Computed values

wurtzite GaN (space group P63mc), Mg on Ga's site next to interstitial H, in its lowest form at each charge
functional: DFT-HSE06
remark: not checked against measurements
formation energy change ΔE_form of the defect in charge state 0 for a -1.5% hydrostatic change in cell volume: 107 meV
formation energy change ΔE_form of the defect in charge state 0 for a +1.5% hydrostatic change in cell volume: -108 meV
formation energy at -2% (001) biaxial strain relative to the unstrained crystal, q = 0: 187 meV
formation energy at +2% (001) biaxial strain relative to the unstrained crystal, q = 0: -218 meV
formation enthalpy change of the defect in charge state 0 with uniaxial loading along [100] to -1% strain, preferred orientation: 18 meV
formation enthalpy change of the defect in charge state 0 with uniaxial loading along [100] to +1% strain, preferred orientation: -65 meV

amorphous indium gallium oxide (In:Ga = 2:1 in atomic ratio) with interstitial hydrogen
functional: HSE06 + transition-state theory with r²SCAN prefactors
remark: a learned potential made the glass; the activation energy is too high, to judge by measurements
σEa of the defect diffusion coefficient over samples, charge +1, 100 to 400 °C: 0.13 eV

gas-phase dissociative electron attachment e⁻ + SiEt(OMe) → Si(OMe) + C2H5⁻
functional: B2GP-PLYP-D3(BJ)//ωB97X-D3(BJ)
remark: not checked against measurements
thermodynamic threshold (T = 0 K): 3.21 eV

TiN(111), with a full layer of NH in the places of the next N, Cl atom (in Cl3Ti; bonded to Ti; accepting an H bond from N; Cl-Ti 2.43 Å) of the adsorbed product of the step N-H* + TiCl4 → N-TiCl3* + HCl, coverage 1.08 per nm²
functional: r²SCAN on r²SCAN+rVV10 geometries
remark: an idealized termination; the product may have lower forms
Bader effective charge of chlorine in the ground state: -0.67 e
final-state partial charge on Cl from Bader analysis, including the charge of the core hole: 0.00 e
core-hole-induced increase in the adsorbate's Bader electron count (overestimates CT): 0.54

protonolysis reaction MoO2Cl2(g) + CH3OH(g) → MoO2(CH3O)Cl(g) + HCl(g)
functional: PW6B95-D3(BJ)//ωB97X-D3(BJ)
remark: the same calculation in ωB97M-V missed its lab check on activation energies
activation enthalpy ΔH‡ at 298 K for the singlet pathway from isolated reactants: 31.1 kJ/mol

clean Si(001)-(2×1) surface, band of the bend of SiH bonded to Ge and two Si (2 modes per cell) at the reacting site after the step Si2H6(g) → Si2H5* + H* (at the two atoms of one dimer (bare Si and bare Ge)), 2.4 nm² per periodic cell
functional: rev-vdW-DF2
remark: not checked against measurements; the product may have lower forms
absolute IR intensity A per cell (E-field perpendicular to the surface): 0.4 km/mol

moly disilicide (MoSi2) (space group I4/mmm), unsupported 0.68-nm-thick nanosheet with (110) faces, made, 3 atomic planes, ordered array of 5.6 Cl adatoms per nm² on the upper surface, at 300 K, current flow in the [1-10] direction
functional: DFT-r2SCAN
remark: not checked against measurements
ballistic conductance per unit width for a Fermi level shift of -0.2 eV: 2.81 G₀/nm
ballistic conductance per unit width for a Fermi level shift of -0.1 eV: 4.17 G₀/nm
ballistic conductance per unit width for a Fermi level shift of +0.1 eV: 5.26 G₀/nm
ballistic conductance per unit width for a Fermi level shift of +0.2 eV: 4.70 G₀/nm

[TaO(OH)3(H2O)2](aq) + C5H8O2 ⇌ [Ta(C5H7O2)(OH)4](aq) + 2 H2O, ligand, in any protonation state: acetylacetonate
functional: PBE0-D3(BJ)/SMD//B3LYP-D4 with no outer waters
remark: not checked against measurements, and ωB97M-V/SMD's mean absolute error on binding constants is 8.1 log units
log K at 25 °C: 9.7